First-principles data

DFT-HSE06 run on Fe3PtNi2 in P4/mmm, (110)-oriented surface, film thickness 3.6 Å (remark: doubtful: it includes the strain energy of another functional's geometry) finished: γ_surf = 1.99 J m-2
DFT-PBEsol run on Zr3C2N in P-3m1, (10-10)-oriented surface, film thickness 5.7 Å finished: γ_surf = 3.85 J m-2
DFT-HSE06 run on Y2ScAlO6 in P21/c, (010) surface, 5.5 Å film finished: γ_surf = 1.38 J m-2
DFT-r2SCAN run on Ti6InSb2 in P-62m, (10-10)-oriented surface, film thickness 18.8 Å finished: γ_surf = 1.68 J m-2